{"compound": "SnCsTe2", "space_group": "I4/mcm", "method": "r²SCAN+D3(BJ)", "density of states N(E) averaged over approximately EF ± 0.2 eV [states/eV per atom]": 0.382}
{"compound": "Lu2SiSe", "space_group": "R-3m", "system": "on the lattice of Sc2SiSe", "method": "TM", "density of states N(E) averaged over approximately EF ± 0.2 eV [states/eV per atom]": 0.272, "mean Fermi velocity ⟨vF⟩ [10⁵ m/s]": 5.094}